Simulation summary

Formula	System	Method	Remark	Result
Si₂Cl₆ on α-cristobalite SiO₂(101) with 4.9 single silanols per nm²	coverage 0.61 per nm², intact	RPBE-D3//r2SCAN+rVV10	the same calculation in r2SCAN+rVV10 missed its lab check	adsorption energy (negative if bound) -0.48 eV
atomic O adsorbed on amorphous HfO2 with 6.7 OH per nm²	coverage 0.84 per nm²	rev-vdW-DF2//r2SCAN+rVV10	not checked against measurements; one small patch, and a learned potential made the glass; a bond of the surface opens	adsorption energy (negative if bound) -2.89 eV; adsorption energy (against half a free O2 molecule) 0.19 eV
C2H6 adsorbed on Si(110), with one H on each top Si atom	coverage 0.80 per nm², intact	RPBE-D3//r2SCAN+rVV10	not checked against measurements	adsorption energy (negative if bound) -0.18 eV
BMe3 adsorbed on amorphous Al2O3 with 7.2 OH per nm²	coverage 0.90 per nm², intact	ωB97M-V//r2SCAN+rVV10	not checked against measurements; one small patch, and a learned potential made the glass; the surface is metastable, as it has a lower form	adsorption energy (negative if bound) -1.00 eV